{"formula": "junction between InxGa1−xAs (x = 0.75) and InAs1−xPx (x = 0.75), coherently strained to (001)-oriented GaSb", "xc": "HSE06 + SOC", "ΔE_c (second layer relative to the first layer) [eV]": 0.351, "ΔE_v (first layer relative to the second layer) [eV]": 0.225, "computed band gap E_g of the first layer [eV]": 0.194, "computed band gap E_g of the second layer [eV]": 0.769}
{"formula": "junction between zinc selenide and ZnS0.25Se0.5625Te0.1875, coherently strained to (001)-oriented GaAs", "xc": "HSE06 + SOC", "ΔE_c (second layer relative to the first layer) [eV]": 0.019, "ΔE_v (first layer relative to the second layer) [eV]": -0.253, "computed band gap E_g of the first layer [eV]": 2.318, "computed band gap E_g of the second layer [eV]": 2.084}
{"formula": "junction between In0.9375Al0.0625As0.5625P0.4375 and In0.4375Ga0.5625As0.8125P0.1875, coherently strained to (001)-oriented InP", "xc": "HSE06 + SOC", "ΔE_c (second layer relative to the first layer) [eV]": -0.023, "ΔE_v (first layer relative to the second layer) [eV]": -0.114, "computed band gap E_g of the first layer [eV]": 0.893, "computed band gap E_g of the second layer [eV]": 0.755}
{"formula": "CdS/ZnSe0.625Te0.375 on InP(001)", "xc": "HSE06 + SOC", "ΔE_c (second layer relative to the first layer) [eV]": 0.802, "ΔE_v (first layer relative to the second layer) [eV]": -1.056, "computed band gap E_g of the first layer [eV]": 2.092, "computed band gap E_g of the second layer [eV]": 1.838}
{"formula": "Ba0.5Sr0.5TiO3/Ba0.5Ca0.5HfO3 on K0.5Ag0.5NbO3(001)", "xc": "a dielectric-dependent hybrid + SOC", "remark": "this method failed a lab check: barrier for electrons", "ΔE_c (second layer relative to the first layer) [eV]": 1.997}
{"formula": "junction between gallium arsenide and In0.125Ga0.875As0.9375P0.0625, coherently strained to (110)-oriented GaAs", "xc": "HSE06 + SOC", "ΔE_c (second layer relative to the first layer) [eV]": -0.091, "ΔE_v (first layer relative to the second layer) [eV]": -0.038, "computed band gap E_g of the first layer [eV]": 1.304, "computed band gap E_g of the second layer [eV]": 1.176}
{"formula": "junction between lead titanate and Sr0.5Pb0.5Hf0.25Ti0.75O3, coherently strained to (001)-oriented SrTiO3", "xc": "a dielectric-dependent hybrid + SOC", "remark": "this method failed a lab check: barrier for electrons", "ΔE_c (second layer relative to the first layer) [eV]": 0.094}
{"formula": "junction between β-(AlxGa1−x)2O3 (x = 0.625) and β-(AlxGa1−x)2O3 (x = 0.75), coherently strained to (001)-oriented β-Al1.25Ga0.75O3", "xc": "a dielectric-dependent hybrid + SOC", "ΔE_c (second layer relative to the first layer) [eV]": 0.184, "computed band gap E_g of the first layer [eV]": 6.701, "computed band gap E_g of the second layer [eV]": 6.972}